Calculated properties

ωB97X-D3(BJ) predicts that gaseous Ga(OH)2 (name: dihydroxogallium) has a Ga-O distance (center to ligand) of 1.798 Å and a O-Ga-O angle of 114 degrees.

B3LYP-D4/C-PCM gives the transition state in the aqueous cleavage of the Ga-O bond of [Ga(OH)3-OSi(OH)3]⁻ (a cluster model of a silicate of Ga) by acid hydrolysis with H3O⁺ (3 further explicit waters, etchant at 1 mol/L, hydrolysis; at this point: Ga-O breaks) a Ga-O distance (bond to the leaving group) of 2.907 Å and a magnitude of the imaginary frequency of 156 cm-1.

B3LYP-D4/C-PCM gives the intermediate in the aqueous cleavage of the Ga-O bond of Ga(OH)2(H2O)-OZn(OH)(H2O)2 (a cluster model of an oxide of In, Ga, Zn or Sn, such as IGZO or ITO) by F⁻ (3 further explicit waters, etchant at 1 mol/L, a path on which the metal first binds the new group; at this point: with the bond whole and a new group other than water on the metal) a Ga-O distance (bond to the leaving group) of 1.909 Å, a Ga-F distance (new bond) of 1.950 Å and an angle between the new bond and the bond to the leaving group of 90 degrees.

B3LYP-D4/C-PCM gives the first transition state in the aqueous cleavage of the Ga-O bond of GaF2(H2O)-OGa(OH)2(H2O) (a cluster model of Ga2O3) by HF2⁻ (3 further explicit waters, etchant at 1 mol/L, a path on which the metal first binds the new group; at this point: Ga-F forms and H transfer) a Ga-O distance (bond to the leaving group) of 1.894 Å, a magnitude of the imaginary frequency of 92 cm-1, a Ga-F distance (forming bond) of 2.629 Å and an angle between the forming bond and the bond to the leaving group of 78 degrees.

B3LYP-D4/C-PCM gives the first transition state (TS1) for aqueous Ga-O scission in the Ga2O3 model cluster Ga(OH)F(H2O)-OGa(OH)2(H2O) by HF in the presence of H3O⁺ (3 further explicit waters, etchant at 1 mol/L, its parts already together, a path on which the metal first binds the new group; at this point: Ga-F forms) a Ga-O distance (bond to the leaving group) of 1.929 Å, a magnitude of the imaginary frequency of 65 cm-1, a Ga-F distance (forming bond) of 2.953 Å and an angle between the forming bond and the bond to the leaving group of 75 degrees.

PBE0-D3(BJ) gives gaseous Ga(OMe) a Ga-O distance (centre to ligand) of 1.787 Å, an intrinsic atomic orbital charge on the central Ga of 0.44 e and a Bader charge on the central Ga of 0.69 e.